Computed values

| Crystal | Space group | Case | Theory | Remark | Maximum zone-center phonon frequency (no LO-TO splitting) [1/cm] |
|---|---|---|---|---|---|
| KAuS | Pnma | - | DFT-HSE06 | without LO-TO splitting | 336 |
| Mo3In | P4/mmm | - | DFT-HSE06 | without LO-TO splitting | 291 |
| β-Al2TiO5 | Cmcm | +0.75% isotropic strain within the (100) plane | DFT-PBEsol | without LO-TO splitting | 859 |
| Si5C | P-6m2 | - | DFT-PBEsol | without LO-TO splitting | 718 |
| TaPtAl | Imma | - | DFT-r2SCAN | without LO-TO splitting | 518 |
| MgScYAl | F-43m | - | DFT-r2SCAN | without LO-TO splitting | 261 |
| KAgPtF6 | P312 | on the lattice of RbAgPtF6 | DFT-r2SCAN | without LO-TO splitting | 569 |
| Ca2SeH2 | I4/mmm | - | DFT (LDA) | without LO-TO splitting | 1046 |
| CsMgAgSe2 | Cmme | - | SevenNet-0 (machine-learned potential) | without LO-TO splitting | 271 |
| LiVCoAl | F-43m | +2.4% isotropic strain within the (001) plane | vdW-DF-cx | without LO-TO splitting | 505 |
| ScGaO3 | Pcca | - | r2SCAN+D3(BJ)-ATM | without LO-TO splitting | 804 |
| SeOF2 | P1 | - | DFT (LDA) | without LO-TO splitting | 876 |
| Au2SnSb | R-3m | under biaxial strain of +1.5% in the (11-20) plane, other dimensions fixed | DFT-PBEsol | without LO-TO splitting | 113 |
| Ir5Pt | Cmmm | +1% isotropic strain within the (001) plane | DFT-r2SCAN | without LO-TO splitting | 194 |
| YCuOSe | P4/nmm | pressure: 10 GPa | DFT (LDA) | without LO-TO splitting | 578 |
| In2PbBi2 | C2/m | - | PET-OMat-S (machine-learned potential) | without LO-TO splitting | 86 |
| Ge4SF6 | R3 | pressure: 3 GPa | SevenNet-l3i5+D3(BJ) (machine-learned potential) | doubtful: it relaxed to a cell whose proportions differ from the given one's by over 8%; without LO-TO splitting | 410 |
| NaAgGa2S4 | I-4 | - | DFT-HSE06 | without LO-TO splitting | 366 |
| ScBiSe | I4/mmm | - | PET-OMat-S (machine-learned potential) | without LO-TO splitting | 213 |
| Sc2ZrNbGe2 | P-4m2 | - | DFT-r2SCAN | without LO-TO splitting | 281 |
| AuPd | I41/amd | with the lattice vectors of AuCu | DFT-PBEsol | without LO-TO splitting | 234 |
| ReFeB2 | Amm2 | with the lattice vectors of MnFeB2 | DFT-r2SCAN | without LO-TO splitting | 848 |
| MoNiAl | P-6m2 | - | SevenNet-0 (machine-learned potential) | without LO-TO splitting | 326 |
| Hf2CoN | Cmcm | - | DFT-r2SCAN | without LO-TO splitting | 488 |
| BSi2As | I-42d | under biaxial strain of +1.5% in the (001) plane, other dimensions fixed | DFT-HSE06 | without LO-TO splitting | 742 |
| In2C | P63/mmc | - | HISS | without LO-TO splitting | 510 |
| Ca2BiSb2 | Immm | +2.4% biaxial strain in the (100) plane, other dimensions held | DFT-HSE06 | without LO-TO splitting | 167 |
| YZn2Ga2 | I4/mmm | pressure: 4.5 GPa | DFT-r2SCAN | without LO-TO splitting | 278 |
| Mg3ZnSeTe3 | Cm | +0.75% isotropic strain within the (100) plane | DFT-HSE06 | without LO-TO splitting | 286 |
| Hf2V3Mn | R-3m | - | DFT-PBEsol | without LO-TO splitting | 328 |
| Zr2TaNbO8F2 | P2 | +2.25% biaxial strain in the (001) plane, other dimensions held | DFT-HSE06 | without LO-TO splitting | 894 |
| SrHN | Pnma | - | DFT-r2SCAN | without LO-TO splitting | 3325 |